| crystal | system | functional | remark | shortest C–O bond length [Å] | max. C-O bond distance [Å] | r(C-C) [Å] | adsorbate–surface C–N bond length [Å] | height h above the top non-H atom of the adsorbate-free slab [Å] |
|---|---|---|---|---|---|---|---|---|
| bare cubic TaN(100), distorted | C atom (bonded to 2 O and C, and to N of the surface) of intact adsorbed EtCOOH, coverage 0.65 per nm² | r2SCAN+rVV10 | the thin slab distorts; the surface is metastable, as it has a lower form; at best metastable, as a reacted form is lower | 1.34 | 1.54 | 1.51 | 1.48 | 1.6 |